DFT results

According to RPBE on r2SCAN+rVV10 geometries, K single atom on pristine 1T-phase HfSe2 monolayer, free-standing (remark: not checked against measurements; may not be converged) has a penetration barrier through the sheet from the landing site of 5.59 eV.
At the GGA-PBEsol level, L12 PdCu3 (at the r2SCAN equilibrium geometry) shows a ρλ at constant λ of 8.13 ×10⁻¹⁶ Ω m².
At the r2SCAN+rVV10 level, the etch step (*N)3Si(OH) + H2O(g) → (*N)2Si(OH)2 + *NH (H2O breaking the Si-N back bond) on β-Si3N4(10-10) surface with 4.5 NH2 groups and 4.5 NH groups per nm² (1.32 nm² surface cell) (remark: not checked against measurements) shows an energy change on adsorption of the intact reactant (negative if bound) of -0.62 eV and a relative energy of the product at the best site found (separated reactants as zero) of -0.33 eV.
According to r2SCAN+rVV10, the reaction Ru(CO)3(tmm·H)* + H2 → RuH(CO)3(tmm·H)* + H* (with that H on an atom that held the fragment, and then RuC7H8O3 leaves to the gas) on a-TiO2 (4.1 OH/nm²) after the reaction O-H* + Ru(tmm)(CO)3 → O-Ru(CO)3(tmm·H)* (1.46 nm² supercell) (remark: not checked against measurements; a lower path may exist; one patch of a glass that a learned potential made) has a reaction barrier from the adsorbed state of 1.21 eV and a ΔE‡ relative to the separated reactants of 1.11 eV.
At the r²SCAN level, the coincidence interface of Al-terminated θ-CuAl2(001) with Ti(0001) (matched at 3:15 surface cells, rotated by 15°, Ti strained by 0.1% and -3.6%) (remark: an idealized interface; the partner is strained, as a thick film wouldn't be; the partner has distorted; the interface was relaxed in a higher electronic state) shows a d_min(Al-Ti) across the interface of 2.63 angstrom and a d_min(Cu-Ti) across the interface of 2.80 angstrom.
At the r²SCAN level, fluorine substituting for oxygen in amorphous indium gallium zinc oxide (In:Ga:Zn = 3:1:1) (charge: +1, species: fluoride, F neighbors: Zn 2.05 Å, In 2.18 Å) (remark: a learned potential made the glass) shows a maximum harmonic wavenumber ν̃_max of the defect atoms, host held fixed of 362 cm-1 and a q_Bader of that F of -0.80 e.
At the r2SCAN+rVV10 level, trisilylamine adsorbed on bare monoclinic HfO2(-111) (coverage 0.76 per nm², reacted: split into SiH3 (on O) and Si2NH6 (on Hf), 1 Si-N bond opened) (remark: not checked against measurements; other products may be lower) shows a ΔE_ads, reactive, from the gas phase (exothermic < 0) of -2.66 eV.
According to ωB97M-V/SMD//B3LYP-D4 with no outer waters, the aqueous conversion of [In(HS)(H2O)5]²⁺ (distorted octahedral, singlet) to [In(HS)(H2O)6]²⁺ (pentagonal bipyramidal, singlet) (balanced by liquid water; ligand, in any protonation state: sulfide) (remark: not checked against measurements) has a ΔG° at 25 °C of 16.3 kJ/mol.
At the LAK with a full core hole on r2SCAN geometries level, an O atom (neighbours In at 2.09 Å (which has 4 O), Zn at 2.22 Å (5 O), In at 2.22 Å (5 O), In at 2.28 Å (6 O)) in a-InGaZnO (In:Ga:Zn = 4:1:1) (sample 4, generated by quenching, no defect introduced, smeared by 1 eV, energy axis anchored to the peak position measured for ZnO) (remark: such values missed their lab check; a learned potential made the glass) shows an oxygen K-edge XAS onset (0.25 Mb cross-section threshold) of 531.65 eV, an O K-edge XAS centroid (528–548 eV) of 537.72 eV, an E_peak (O K-edge XAS, peak 1 of 2) of 533.8 eV and a position of the 2nd of 2 oxygen K-edge absorption peaks of 545.7 eV.
At the ωB97M-V without VV10//ωB97X-D3(BJ) level, gaseous WSF3 (name: trifluorosulfidotungsten) shows a μ_tot of 0.38 D.
At the r2SCAN-D4//ωB97X-D3(BJ) level, the gas-phase dissociative ionization e⁻ + GeCl2(PMe3) → GeCl2⁺ + PMe3 + 2 e⁻ (remark: not checked against measurements) shows a thermochemical onset at 0 K of 11.21 eV.
According to transition-state theory on r2SCAN+rVV10, 1,3-diisopropylimidazol-2-ylidene adsorbed on clean W(110) surface (1.13 nm² slab cell, gas phase at 10 Pa) has a log10(equilibrium coverage) of the molecularly adsorbed species at 250 °C, as a fraction of sites and with reactions neglected of 0.0.
According to RPBE, the fcc Cu(111) / Al2Mo-terminated R-3c Al5Mo(0001) junction (from bottom to top, interface supercell of 4:1 surface cells, strain no more than 1.6%, close-packed rows 28° off those of the crystal before) (remark: the same calculation in r2SCAN missed its lab check; an idealized interface) has a work of adhesion between the lower Cu and the upper Al5Mo of 2.32 J/m^2.
At the r²SCAN level, Ni at an interstitial site in 4H-carborundum (net spin moment: 2 μB for charge +2, 1 μB for charge +1, metastable defect configuration for charge +1) shows a configuration-coordinate difference ΔQ between the q = +2 and q = +1 equilibrium geometries of 2.95 amu^½ Å and a maximum displacement of any atom between the q = +2 and q = +1 geometries of 0.35 angstrom.
At the r2SCAN+rVV10//rev-vdW-DF2 level, the reaction SiH3CH3* → CH3* + SiH3* on Si-terminated MnP-type RhSi(011) (axes b < a < c) (remark: not checked against measurements) shows a reaction energy at infinite separation of the adsorbed species of -1.17 eV.
According to ωB97M-V/SMD//B3LYP-D4, the breaking of the Ta-O bond in a cluster model of Ta2O5, TaO(OH)2-OTaO(OH)2, on reaction with H2PO4⁻ in the aqueous phase (pathway with the entering group first bound to the metal, at 1 M etchant with 3 more explicit waters) (remark: this method missed its lab check; the change with temperature is unreliable; rough, as its top isn't a saddle; the metal has fewer neighbors than in many solids, so may react far more easily than its film; the metal may hold too few waters; ωB97M-V's barriers on metals are below measured ones; forms with a further bridge, which can be much lower, were left out) has an overall free-energy barrier ΔG‡ (80 °C, largest climb from the reactants or any earlier minimum) of 57.8 kJ/mol, a log10 of the reaction rate per bond in 1/s from the Eyring equation at 80 °C with 1 M etchant of 4.3, an overall free-energy barrier ΔG‡ (160 °C, largest climb from the reactants or any earlier minimum) of 59.8 kJ/mol and a log10 of the reaction rate per bond in 1/s from the Eyring equation at 160 °C with 1 M etchant of 5.7.
At the scalar-relativistic LDA level, an isolated system of one neutral magnesium atom and one neutral copper atom (lowest state found, referenced to the free atoms) (remark: not checked against measurements) shows a pair interaction energy at an interatomic distance of 0.45 Å of 932.0 eV, a pair interaction energy at an interatomic distance of 0.5 Å of 683.7 eV, a pair interaction energy at an interatomic distance of 0.6 Å of 392.0 eV, a pair interaction energy at an interatomic distance of 0.7 Å of 238.0 eV, a pair interaction energy at an interatomic distance of 0.8 Å of 144.0 eV and a pair interaction energy at an interatomic distance of 0.9 Å of 85.94 eV.
At the optB88-vdW//rev-vdW-DF2 level, aluminum–ligand bond scission Al(CH3CH(CH2)CH3)Cl2* → AlCl2* + CH3CH(CH2)CH3* on Al/Rh-terminated RhAl(110) (remark: the same calculation in rev-vdW-DF2 missed its lab check; an earlier saddle may be higher) shows a forward barrier Ea,fwd, referenced to the adsorbed reactant of 0.40 eV and a TS energy vs. gas-phase reactant of -1.69 eV.
At the r2SCAN-D4/SMD//B3LYP-D4 level, the aqueous cleavage of the Si-N bond of SiF3-N(SiH3)2 (a cluster model of silicon nitride) by water (helped by NH3) (3 further explicit waters, etchant at 1 mol/L, associative path) (remark: this method missed its lab check; ωB97M-V's Si-N barriers are far below those from measured etch rates) shows an overall free-energy barrier ΔG‡ (25 °C, largest climb from the reactants or any earlier minimum) of 45.9 kJ/mol and a log10 of the reaction rate per bond in 1/s from the Eyring equation at 25 °C with 1 M etchant of 4.7.
At the r2SCAN+rVV10 level, the etch step (*Si)2(*SiI)SiI + I(g) → (*Si)2SiI2 + *SiI• (I• breaking the Si-Si dimer bond) on silicon (100)-(2×1) with a single iodine on each dimer atom (1.18 nm² surface cell) (remark: a ligand bridges two atoms, which the equation doesn't show; includes the strain of a crowded layer; its electronic state is in doubt; without the halogen atom's spin-orbit coupling) shows a zero-point vibrational energy correction to the reaction energy, separated reactants to product of 0.02 eV.
At the ωB97X-D3(BJ) level, gaseous ZrF3⁺ (singlet, cation of: zirconium trifluoride) shows a charge on the Zr atom from Hirshfeld population analysis (HPA) of 1.52 e and a per-atom F Hirshfeld charge of -0.17 e.
At the ωB97M-V//ωB97X-D3(BJ) level, gaseous TiCl4(NMe3) (name: tetrachloro(trimethylamine)titanium) shows an energy change on geometry relaxation after vertical ionization of the neutral (cation breaks into loosely associated fragments) of -2.15 eV and a negative-ion energy change on relaxing from the neutral's geometry of -0.52 eV.
According to HSE06-D3(BJ) on r2SCAN+rVV10 geometries, one H2 molecule on free-standing monolayer h-BN with a four-atom hole (one N and its three neighbours) whose 6 rim atoms each carry one H (in the physisorbed state) has a theoretical gap between the highest occupied and lowest unoccupied states at Γ for a sheet supercell of 74 atoms of 5.60 eV.
At the r2SCAN+rVV10 level, polar orthorhombic (Pca21) Hf0.5Zr0.5O2 with La on 6.25% of the cation sites and compensating vacancies on 1.56% of the O sites ((111) film at 0% biaxial strain, one quasi-random Hf15Zr15La2O63 cell, single domain, axis 1 the long one and 3 along the polarization as counted from fluorite) (remark: not checked against measurements) shows a C11 of 357 GPa, a C22 of 364 GPa, a C33 of 365 GPa, a C23 of 124 GPa, a C13 of 111 GPa and a C12 of 139 GPa.
According to LAK on r2SCAN geometries, an O vacancy holding one H (charge 0; as H on metal; the missing O was bonded to 2 In, 1 Ga and 1 Zn; nearest metals In at 1.6 Å, Ga at 2.3 Å, Zn at 2.3 Å, In at 2.4 Å and Ga at 3.4 Å) in a-InGaZnO4 obtained at a quenching rate of 3 K ps⁻¹ (remark: not checked against measurements; a learned potential made the glass; it may ionize in a larger cell; this form is never the stable one in HSE06) has an overall ESR hyperfine broadening from In, Ga and H nuclei (standard deviation σ) of 797.1 mT, an rms width of the whole ESR spectrum from In, Ga and H hyperfine coupling with the dominant nucleus omitted of 11.5 mT and a participation ratio P of the spin distribution (~170-atom cell, whole cell = 1) of 0.023.
According to ωB97M-V/SMD//B3LYP-D4, the second transition state in the aqueous cleavage of the Ge-S bond of Ge(OH)3-SGeH3 (a cluster model of sulfur-passivated germanium) by HCl (3 further explicit waters, etchant at 1 mol/L, its parts already together, associative path; at this point: Ge-S breaks) has a WBI(Ge–S_leaving) of 0.27, an IAO atomic charge at the Ge centre of 1.54 e and a leaving S atom charge (IAO) of -0.28 e.
At the PBE0-D3(BJ)/SMD//B3LYP-D4 level, Si–O bond cleavage in Si(OH)3-OSiH3 (a cluster model of SiO2) by F⁻ in aqueous solution (no further explicit waters, etchant at 1 mol/L, associative path) (remark: this method missed its lab check; with so few waters the separated reactants lie too high, so the etchant seems too reactive) shows an overall free-energy barrier ΔG‡ (25 °C, largest climb from the reactants or any earlier minimum) of 37.9 kJ/mol and a log10 of the reaction rate per bond in 1/s from the Eyring equation at 25 °C with 1 M etchant of 6.2.
At the B2GP-PLYP-D3(BJ)//ωB97X-D3(BJ) level, the electron-attachment-induced fragmentation of vapor-phase TeOF into TeF⁻ and neutral O (remark: not checked against measurements) shows a thermochemical onset at 0 K of 1.78 eV.
At the HSE06-D3//r2SCAN+rVV10 level, H adsorbed on a freestanding WSe2 monolayer (θ = 0.66 nm⁻²) (remark: not checked against measurements) shows a ΔE_ads (negative means binding) of -0.92 eV and an E(adsorbate/surface) − E(surface) − ½E(H2) of 1.34 eV.
At the LAK on r2SCAN geometries level, an In atom (bonded to 5 O at 2.03 to 2.23 Å) in amorphous In-Ga-Zn oxide (In:Ga:Zn = 10:1:1) (defect-free, quenched sample 4) (remark: such values missed their lab check, which had only other elements; a learned potential made the glass) shows a ¹¹⁵In C_Q of 81 MHz.
At the PBEsol on r2SCAN+rVV10 geometries level, anatase TiO2:Y,Li (1 Y replacing Ti, 1 interstitial Li, 8-formula-unit cell) (lowest in energy of the arrangements tried, cell shape and volume relaxed, space group P1, parent anatase cell axes with a ≤ b) (remark: not checked against measurements; functionals give different space groups) shows an average oxygen Born charge along a of -3.01 e, an average Born effective charge of O along the b axis of -3.01 e, a ⟨Z*cc⟩ of O of -2.66 e, an average lithium Born charge along a of 0.80 e, an average Born effective charge of Li along the b axis of 0.88 e and a ⟨Z*cc⟩ of Li of 0.86 e.
According to r2SCAN+rVV10, the reaction Al-O + H2O → Al-OH + H-O of one molecule with one Al-O bond in amorphous MgAl2O4 (at one 1.78 Å bond picked as typical, with the attacked Al bonded to 4 O, and the leaving O to 3 Al at angles of 112° and 117° to the bond, in the product) (remark: a learned potential made the glass; other bonds change too; the attacked bond doesn't fully break) has a q_Bader(attacked Al) of 2.50 e, a leaving O Bader charge of -1.52 e, a q_Bader(O of the molecule) of -1.53 e and a Bader charge of the transferred hydrogen of 0.64 e.